DFT results

| compound | space group | method | result |
|---|---|---|---|
| BaBi2Ta2O9 | Cmc21 | r²SCAN | spontaneous polarization Ps 49.4 μC/cm²; switching energy barrier ΔE (upper limit) 7.9 meV atom⁻¹; polar double-well depth (upper bound) 7.9 meV atom⁻¹; upper limit on the intrinsic ferroelectric switching field Esw 5.0 MV/cm; total-energy difference E(nonpolar reference) − E(polar) 7.9 meV atom⁻¹ |
| strontium titanate | P4mm | r²SCAN | spontaneous polarization Ps 18.6 μC/cm²; switching energy barrier ΔE (upper limit) 0.2 meV atom⁻¹; polar double-well depth (upper bound) 0.2 meV atom⁻¹; total-energy difference E(nonpolar reference) − E(polar) 0.2 meV atom⁻¹ |